First-principles data

Crystal	Symmetry	System	Method	Remark	Result
amorphous SiO₂ with a methylated surface, used as a model of SiOCH, having 2.8 Si-CH₃ and 1.4 OH per square nanometer	-	reaction phenol → OPh* + H* (by O-H scission, opening one of the surface's Si-O bonds), 1.45 nm² cell, gas at 10 Pa	transition-state theory on ωB97M-V//r2SCAN+rVV10	r2SCAN+rVV10 missed its lab check on sticking probabilities; one patch of a glass that a learned potential made; the slab may have a lower form	Arrhenius activation energy at 250 °C, relative to the adsorbed state 1.13 eV; log10 k_fwd (k_fwd in s⁻¹, adsorbed reactant) at 250 °C 1.7; log10(k_rev/s⁻¹) at 250 °C 1.5; log10 of the gross forward rate per site in s⁻¹ at 250 °C, not corrected for the reverse reaction -4.0
monoclinic HfO2	P21/c	C on O's site next to Zr on Hf's site, charge +4, at a 3-fold site of O, C1 symmetry, atom: the defect's C, with 2 O, 1 Zr and 1 Hf as neighbours	r2SCAN	-	maximum eigenvalue of the atom's 3×3 on-site Hessian block (all other atoms frozen) 50.9 eV/Å²; middle eigenvalue of the on-site force-constant matrix with all other atoms held fixed 43.4 eV/Å²; on-site force constant along the softest direction (all other atoms fixed) 11.3 eV/Å²
glassy InGaZnO₄	-	In atom (bonded to 5 O; 3.89 Å from the defect) at interstitial H (charge -1; as a hydroxyl; nearest metals Ga at 2.4 Å, Zn at 2.6 Å, In at 2.8 Å, Ga at 3.1 Å and Zn at 3.3 Å)	r2SCAN	not checked against measurements; a learned potential made the glass; metals trap two of the electrons, and in HSE06 such forms are almost never as stable as charge +1; includes a lasting rearrangement of the glass; without the cell's charged background, about 0.2 eV higher per unit of positive charge; with the core hole its sign may differ	In 1s binding energy shift in the initial-state approximation, relative to the In mean in the pristine film -0.14 eV; In 1s binding energy shift without final-state effects, relative to the same atom in the absence of the defect -0.01 eV